diamond-cubic Ge (space group Fd3̄m, no. 227), substitutional In atom next to a substitutional P atom, at the measured lattice, charge 0, atom: P with 3 Ge at 2.39 Å and 1 In at 2.56 Å, part of the defect by r²SCAN -> Bader charge of P (ground state) -0.67 e
β-Ga₂O₃(010) slab with a fluorinated surface holding 11.6 F per nm², ligand transfer F* + SiF3Cl → Cl* + SiF4, which hands Cl to a top Ga atom (originally bonded to 3 F and 2 O), A = 1.37 nm² per surface cell by r2SCAN+rVV10 (remark: not checked against measurements; the ligand ends on another atom; the surface is metastable, as it has a lower form) -> reaction energy (from the most strongly bound state found to the separated products) 0.75 eV